[r²SCAN] SrMg6Ga2 (space group C2/m, No. 12): ρ_calc = 2.82 g/cm³, E_compound − E_competing phases = 71 meV atom⁻¹, cohesive energy = 2.12 eV per atom, electronic DOS g(E_F) = 0.44 per eV per atom
[r²SCAN] Cd3PCl3 (space group P-3m1): ε_∞ (r2SCAN) = 4.46
[r2SCAN+U] Gd2Mo4O15 (space group P-1) (remark: the magnetic order is undecided): total magnetic moment per atom = 0.00 Bohr magnetons per atom
[r2SCAN+U] Li4FeNbW2O12 (space group P1, No. 1): ρ_calc = 5.97 g/cm³, E_compound − E_competing phases = 26 meV atom⁻¹
[r2SCAN+U] Sr16Mn7RuMo8O48 (space group P-1, No. 2): cell volume per atom = 12.8 A^3/atom
[the study of adsorption in HSE06 (starting from r2SCAN's structures)] ScGaO3 (space group C2/m), (100) surface, slab: large: ΔE_ads(OH) at the HSE06 level = 2.29 eV
[r²SCAN] Zr4AsTe5 (space group C2/m): specific surface energy of the easiest face in its most favourable termination = 0.05 J/m^2, WF of the most easily formed facet in its most stable termination = 5.04 eV
[r2SCAN+rVV10] delafossite LaCuO2 (space group R-3m, No. 166): shear modulus of elasticity = 26 GPa, modulus of elasticity = 72 GPa
[HSE06+D3] ZrSnO3 (space group R-3, No. 148) (remark: without LO-TO splitting): top zone-centre optical mode = 689 1/cm
[r²SCAN] NaSbTe2 (space group R-3m, No. 166): total magnetic moment per atom = 0.00 Bohr magnetons per atom
[HSE06 (on a learned potential's structures, which DFT didn't relax again where its forces were small, with any size correction from that potential's own relaxations, and in HSE06's lattice)] Sc3CrO6 (space group R-3, No. 148): E_m (Cu_i, lowest-barrier path, HSE06) = 1.295 eV
[r²SCAN] C6H5N3 (space group P2_1/m, No. 11), (101) slab: ionization potential = 5.69 eV